Computed values

formula & symmetry & system & functional & remark & result \\
\hline
Hf4RhIn & P4/mmm & (001) in-plane biaxial strain of -1.2% & DFT (PBEsol) & - & mean atomic volume 20 Å3/atom \\
LuVO4 & I41/amd & constrained to the BiVO4 lattice & r2SCAN meta-GGA & - & mean NN distance 1.844 Å; mean distance between the lutetium site and the 8 closest atoms 2.435 Å \\
MgCd2SeSTe & Cm & - & HSE06 hybrid DFT & - & shortest Mg–neighbor distance in the first coordination shell 2.447 Å; d_max from Mg to its first coordination shell 2.766 Å \\
ScTiZr6Cu4 & I4mm & -1.2% biaxial strain in the (001) plane & DFT (PBEsol) & - & mean atomic volume 18 Å3/atom \\
ScZrGa & I4mm & - & r2SCAN meta-GGA & - & θ_D from elastic constants 337.6 K \\
α-oxygen (O) & - & P = 1.5 GPa & r²SCAN+D3(BJ)+SOC & - & magnetic moment 1.0 Bohr magnetons per atom \\
TiSiP2 & Pm & - & BEEF-vdW & - & mean atomic volume 15 Å3/atom \\
Ba2SeH2 & I4/mmm & - & DFT-LDA & doubtful & directional harmonic mean hole mass ⟨1/m_h*⟩⁻¹ 1.313 m₀ \\